| Compound | Space group | Case | Theory | Solution energy of La [eV] | Solution energy of La at the solubility limit [eV] | Relaxation volume of the La solute [Å³] |
|---|---|---|---|---|---|---|
| Ti₈N₅ | P4̄m2, tetragonal | dilute limit of La doping | r²SCAN | 2.99 | 2.99 | 13.2 |